Computed values

We ran GGA-PBEsol on ScSrTe4Y [P2/m] (+1.6% biaxial strain in the (001) plane) and found that its E_strained − E_unstrained is 3.472 meV atom⁻¹ and its half-trace of the in-plane stress tensor (compression negative) is 0.989 GPa.

We ran Hartree-Fock+SOC on rock-salt SeSn (-1.5% uniaxial strain along [111]) and found that its E_strained − E_unstrained is 6.129 meV atom⁻¹ and its σ (uniaxial, tension positive) is -2.082 GPa.

When SSe5Zr3 [P3m1] (+2% biaxial strain in the (0001) plane, other dimensions held) is calculated with rVV10, the E_strained − E_unstrained is 8.312 meV atom⁻¹ and the half-trace of the in-plane stress tensor (compression negative) is 2.498 GPa.

When scheelite-type BaO4W [I4_1/a] (+3.6% shear strain between [110] and [001]) is calculated with r2SCAN+rVV10, the E_strained − E_unstrained is 1.985 meV atom⁻¹ and the τ is 1.065 GPa.

When H2ILa [R-3m] (+4.5% shear strain between [11-20] and [1-100]) is calculated with DFT-LDA, the E_strained − E_unstrained is 4.562 meV atom⁻¹ and the τ is 1.673 GPa.

We ran DFT-LDA on In4N2PSb [P3m1] (-3% biaxial strain in the (0001) plane) (remark: doubtful) and found that its E_strained − E_unstrained is 14.61 meV atom⁻¹.

When Cl6KMgP [P312] (+1.2% biaxial strain in the (10-10) plane) is calculated with DFT-LDA, the E_strained − E_unstrained is 0.768 meV atom⁻¹ and the half-trace of the in-plane stress tensor (compression negative) is 0.402 GPa.

When Cd2CuInSe4 [Cm] (+1% biaxial strain in the (010) plane) is calculated with r2SCAN+rVV10, the E_strained − E_unstrained is 1.374 meV atom⁻¹ and the half-trace of the in-plane stress tensor (compression negative) is 0.842 GPa.

When Zn6Te5S [Cm] (+2% biaxial strain in the (001) plane) is calculated with r2SCAN+D3(BJ), the E_strained − E_unstrained is 6.769 meV atom⁻¹ and the half-trace of the in-plane stress tensor (compression negative) is 1.961 GPa.

When Ni2Pt7 [P-31m] (+2.4% biaxial strain in the (11-20) plane, other dimensions held) is calculated with HSE12s (remark: doubtful), the E_strained − E_unstrained is 25.31 meV atom⁻¹ and the half-trace of the in-plane stress tensor (compression negative) is 10.77 GPa.

When S3Sb2 [P2_1/c] (+1.6% biaxial strain in the (010) plane) is calculated with r2SCAN+D3(BJ), the E_strained − E_unstrained is 2.795 meV atom⁻¹ and the half-trace of the in-plane stress tensor (compression negative) is 1.050 GPa.

We ran PET-MAD-S 1.6 (machine-learned potential) on M-type LuO4Ta [C2/c] (-2.4% biaxial strain in the (001) plane) and found that its E_strained − E_unstrained is 12.23 meV atom⁻¹ and its half-trace of the in-plane stress tensor (compression negative) is -7.176 GPa.

We ran r2SCAN meta-GGA on wurtzite GaN (+3% biaxial strain in the (11-20) plane, other dimensions held) and found that its E_strained − E_unstrained is 28.64 meV atom⁻¹ and its half-trace of the in-plane stress tensor (compression negative) is 12.64 GPa.

When H4Lu2S2Sr [I4/mmm] (+1% uniaxial strain along [100], other dimensions held) is calculated with DFT-LDA, the E_strained − E_unstrained is 0.670 meV atom⁻¹ and the σ (uniaxial, tension positive) is 1.739 GPa.

When chalcostibite CuS2Sb [Pnma] (+1.2% biaxial strain in the (100) plane) is calculated with PET-OMat-S+D3(BJ) (machine-learned potential), the E_strained − E_unstrained is 2.333 meV atom⁻¹ and the half-trace of the in-plane stress tensor (compression negative) is 1.512 GPa.

We ran PET-OMat-S (machine-learned potential) on ordered Sc0.6Ga0.2Al0.2N [R3m] (-3% uniaxial strain along [0001]) and found that its E_strained − E_unstrained is 9.586 meV atom⁻¹ and its σ (uniaxial, tension positive) is -7.383 GPa.

We ran r2SCAN meta-GGA on ordered Al0.25In0.75P [P-43m] (-3% uniaxial strain along [111]) and found that its E_strained − E_unstrained is 8.419 meV atom⁻¹ and its σ (uniaxial, tension positive) is -3.659 GPa.

We ran DFT-LDA on ordered Ge0.25Si0.75 [Pmmn] (-1.5% biaxial strain in the (001) plane) and found that its E_strained − E_unstrained is 4.886 meV atom⁻¹ and its half-trace of the in-plane stress tensor (compression negative) is -2.592 GPa.

We ran GGA-PBEsol on B3InN4 [Cm] (+0.5% biaxial strain in the (001) plane) and found that its E_strained − E_unstrained is 0.619 meV atom⁻¹ and its half-trace of the in-plane stress tensor (compression negative) is 2.585 GPa.

We ran r2SCAN+D4 on O4SeSr [I4_1/a] (-2.25% biaxial strain in the (001) plane) and found that its E_strained − E_unstrained is 7.195 meV atom⁻¹ and its half-trace of the in-plane stress tensor (compression negative) is -3.860 GPa.

We ran r2SCAN meta-GGA on ordered Sn0.25Si0.75 [Pmmn] (-2.25% biaxial strain in the (010) plane, other dimensions held) and found that its E_strained − E_unstrained is 15.03 meV atom⁻¹ and its half-trace of the in-plane stress tensor (compression negative) is -4.783 GPa.

When InS [R-3m] (+4.5% shear strain between [11-20] and [0001]) is calculated with DFT-LDA, the E_strained − E_unstrained is 2.080 meV atom⁻¹ and the τ is 0.578 GPa.

We ran r2SCAN+SOC on CdN6 [C2] (-1.2% uniaxial strain along [100]) and found that its E_strained − E_unstrained is 0.207 meV atom⁻¹ and its σ (uniaxial, tension positive) is -0.364 GPa.

We ran GGA-PBEsol on chalcopyrite AgGaTe2 (+3.6% shear strain between [100] and [001]) and found that its E_strained − E_unstrained is 2.966 meV atom⁻¹ and its τ is 0.884 GPa.

We ran optB88-vdW on Hf2Se8SnZr [P3m1] (+1.2% shear strain between [11-20] and [0001]) and found that its E_strained − E_unstrained is 0.112 meV atom⁻¹ and its τ is 0.111 GPa.

We ran DFT-LDA on LiO [P-6m2] (+4.5% shear strain between [0001] and [11-20]) and found that its E_strained − E_unstrained is 0.932 meV atom⁻¹ and its τ is 0.843 GPa.

When ordered MgS0.5Se0.5 [P-4m2] (-1.2% uniaxial strain along [001]) is calculated with vdW-DF2, the E_strained − E_unstrained is 0.466 meV atom⁻¹ and the σ (uniaxial, tension positive) is -0.369 GPa.

When In3N7Sc4 [R3m] (-1.5% uniaxial strain along [0001]) is calculated with r2SCAN meta-GGA, the E_strained − E_unstrained is 3.010 meV atom⁻¹ and the σ (uniaxial, tension positive) is -5.381 GPa.

We ran AM05 on GaMgSe2Te2Tl [C2] (+1.5% shear strain between [001] and [010]) and found that its E_strained − E_unstrained is 0.361 meV atom⁻¹ and its τ is 0.251 GPa.

We ran GFN1-xTB (tight binding) on alpha-Ti [P6_3/mmc] (-1% uniaxial strain along [0001]) and found that its E_strained − E_unstrained is 0.644 meV atom⁻¹ and its σ (uniaxial, tension positive) is -1.737 GPa.

We ran PET-OMAD-S (machine-learned potential) on AgCuS6Sc2Sn2 [Cm] (+2% uniaxial strain along [100], other dimensions held) and found that its E_strained − E_unstrained is 1.463 meV atom⁻¹ and its σ (uniaxial, tension positive) is 1.163 GPa.

When Se3Ti2 [R-3c] (+1% biaxial strain in the (0001) plane, other dimensions held) is calculated with MACE-MPA-0 (machine-learned potential), the E_strained − E_unstrained is 1.941 meV atom⁻¹ and the half-trace of the in-plane stress tensor (compression negative) is 1.449 GPa.